Simulation summary

r2SCAN run on Ru₃Pt₂Ni(112̄0) surface (#156), 4.1 Å film (remark: doubtful) finished: surface energy per unit area = 2.56 J/m^2
PBEsol+DMFT run on Ti₆CoS₂ (#157), neutral vacancy on the Ti sublattice (VTi) (12-fold site), 27-atom cell finished: long-time d-shell moment in the paramagnet (maximum over sites) = 0.189 Bohr magnetons, instantaneous d-shell moment (maximum over sites) = 1.647 Bohr magnetons
PBEsol+D3 run on BeZnTe2 (Cm) finished: calculated bandgap = 1.70 eV
HSE12 run on Na4AgI5 (R-3m) finished: calculated bandgap = 4.06 eV
r2SCAN run on Zr₂NbPd(110) surface (#123), 4.7 Å film finished: surface energy per unit area = 1.74 J/m^2
vdW-DF3-opt1 run on Ti₃TaIn₂C₂ (#156) finished: near-Fermi-level density of states (DOS, window half-width ≈ 0.2 eV) = 0.382 states/eV per atom
r2SCAN+D3(BJ)-ATM+SOC run on SrZnBiF (#129) finished: calculated energy of the lowest unoccupied state relative to the highest occupied state = 0.000 eV
PBEsol run on Lu2Sn2O7 (Fd-3m), Sr substituting for Lu, 1 in 8 finished: energy of substitution = 3.62 eV
HSE06 run on Rb₂Co₂NiS₄ (#69) finished: unit cell dimension a = 5.871 Å, b lattice parameter = 9.934 Å, c = 14.18 Å
rVV10 run on Hf2SnSe6 (P-31m), sheet, 2 layers (remark: doubtful) finished: vacuum work function = 5.90 eV
PBEsol+DMFT run on CrCo₂In (#225), Tl atom occupying an In lattice site (TlIn), 1 in 8 finished: long-time d-shell moment in the paramagnet (maximum over sites) = 3.096 Bohr magnetons, instantaneous d-shell moment (maximum over sites) = 3.448 Bohr magnetons
PBEsol run on Mg₃Te₂Se (#71) finished: bulk modulus B = 54 GPa
r2SCAN run on MoRh₂Co (#139) finished: near-Fermi-level density of states (DOS, window half-width ≈ 0.4 eV) = 0.670 states/eV per atom, electron spin polarization in an energy window around E_F = -16.10 %, maximum local spin moment = 1.861 Bohr magnetons
r2SCAN run on Ca₃LaNi₈ (#160), neutral vacancy on the Ca sublattice (VCa) (next to 3 Ca, 1 La and 12 Ni), 36-atom cell, from the pure elements finished: formation energy = 0.66 eV
r2SCAN run on TlGeVCl₆ (#149), neutral vacancy on the Cl sublattice (v_Cl), 27-atom cell, from the pure elements finished: formation energy = 1.90 eV
HSE06 run on HfTaGaC(112̄0) surface (#164), 7.9 Å film (remark: doubtful: it includes the strain energy of another functional's geometry) finished: surface energy per unit area = 2.63 J/m^2